Crystal  System  Functional  Remark  Lowest stable charge state q_min [e]
m-hafnium(IV) oxide  (N_{O} + N_{O}) complex  HSE  shallow levels aren't counted  -2